First-principles data

Crystal & Symmetry & Case & Method & Remark & Electron affinity [eV] \\
\hline
KHgSe & - & (001) film, about 7 Å thick (on the ordered crystal's own axes) & LDA & - & 2.66 \\
CdPb$_4$S$_5$(100) slab & Immm, no. 71 & 8.2 Å thick film & HSE06 & - & 3.03 \\
Al$_2$GaIn$_2$As$_5$(010) slab & Imm2, no. 44 & 4.1 Å thick film & HSE06 & - & 3.52 \\
Zr2N2O & I4/mmm & (100) surface, 12.0 Å film & HISS & - & 1.98 \\
Cs$_2$HOCl & - & film with its surfaces parallel to the (010) planes, ≈9-Å-thick layer with the outermost Cs substituted by K, indices in the ordered crystal's lattice basis & HSE06 & - & 1.18 \\
CdMgTe$_2$(010) slab & C2/m, no. 12 & 8.4 Å thick film & r2SCAN+D4+SOC & - & 4.44 \\
MnLiF$_4$(110) slab & P2$_1$/c, no. 14 & 8.5 Å thick film & LDA+U & - & 5.70 \\
Zr2TiS3Se3 & - & Sn substituting for Zr (next to 3 S and 3 Se) in a sheet, 1 in 6 & HISS & - & 5.58 \\
ZnMg$_2$N$_2$(110) slab & I4/mmm, no. 139 & 8.8 Å thick film & r2SCAN+D3(BJ)-ATM & - & 3.20 \\
Pb$_2$SeTe(110) slab & Pmn2$_1$, no. 31 & 12.6 Å thick film & HSE06 & - & 3.85 \\
AgPt$_2$Te$_3$(0001) slab & P$\bar{3}$m1, no. 164 & 5.2 Å thick film & MS-PBEl & - & 4.18 \\
ZrCaO$_3$(0001) slab & R$\bar{3}$, no. 148 & 10.1 Å thick film & PBEsol & - & 0.77 \\
GaO(010) slab & Immm, no. 71 & 7.9 Å thick film & SCAN+rVV10 & - & 3.20 \\
Pt$_2$MnSe$_6$ & - & isolated sheet & sX-LDA & doubtful & 5.36 \\
CuSbS & Pnma & (010) surface, 5.9 Å film & HSE06 & - & 4.20 \\
Pb$_2$MgS$_3$(001) slab & Immm, no. 71 & 12.2 Å thick film & PBEsol & - & 3.45 \\
SnPb$_4$Se$_4$Te(010) slab & Cm, no. 8 & 8.7 Å thick film & r2SCAN & - & 3.47 \\
Mo$_2$NbSe$_6$ & - & neutral selenium vacancy (next to 3 Mo) in a sheet, periodic cell with 27 atoms & HSE06+SOC & doubtful & 5.17 \\
YTlGeBr6 & P312 & (11-20) surface, 14.4 Å film & r2SCAN & - & 3.04 \\
Mg$_2$C$_3$(001) slab & Pnnm, no. 58 & 5.6 Å thick film & SCAN & - & 2.53 \\
SnHfS$_4$ & Pmc2$_1$, no. 26 & isolated sheet, 3-layer & TASK & - & 5.92 \\
ZrS$_2$Br$_2$ & - & chlorine atom occupying a bromine lattice site in a sheet, 6.25% Cl doping & HISS & doubtful: the result may have an error that comes from the set-up or the analysis & 4.26 \\
Si$_2$GeN$_4$(010) slab & P2$_1$/m, no. 11 & 7.4 Å thick film & r2SCAN & - & 4.68 \\
AgIBr$_2$(100) slab & C2/m, no. 12 & 3.7 Å thick film & PBEsol & - & 4.52 \\